At the DD-r2SCAN level, Fe on Ga's site next to Zr on Ga's site in beta-Ga2O3 (space group C2/m) (in its lowest form at each charge) (remark: not checked against measurements) shows an E(+/0) - E_VBM of 4.07 eV, a pressure coefficient of the energy separation from the VBM up to the (+1/0) level of 17 meV/GPa and a pressure derivative of the (+1/0) level depth below the conduction-band minimum of 28 meV/GPa.
According to r2SCAN, layered hexagonal AlN co-doped with 12.5 cat% Ga and 12.5 cat% Y, held flat (stress-free, Al36Ga6Y6N48 SQS supercell, one configuration) (remark: not checked against measurements) has an a of 3.390 Å and a lattice parameter c of 4.343 Å.
At the HSE06 on r2SCAN geometries level, an In atom (bonded to 5 O; 2.95 Å from the defect) at an O vacancy holding one H (charge -1; as H on metal; the missing O was bonded to 1 In, 1 Ga and 2 Zn; nearest metals Ga at 1.7 Å, Zn at 1.9 Å, Zn at 1.9 Å, In at 2.6 Å and Ga at 3.2 Å) in amorphous 4:2:3 indium-gallium-zinc oxide (remark: such values missed their lab check, which had only other elements; a learned potential made the glass; metals trap two of the electrons, and in HSE06 such forms are almost never as stable as charge +1) shows a quadrupole coupling constant C_Q of ¹¹⁵In of 214 MHz.
According to r2SCAN, interstitial H in amorphous In-Ga-Mg oxide (In:Ga:Mg = 1:1:1) (remark: a learned potential made the glass; not checked against measurements; leaves out levels buried in the valence band; some of its traps are shallow in r2SCAN, and may ionise in a larger cell) has a std. dev. over sites of the occupied Kohn-Sham defect eigenvalue, charge -1, hydroxyl adjacent to two trapped electrons of 0.41 eV.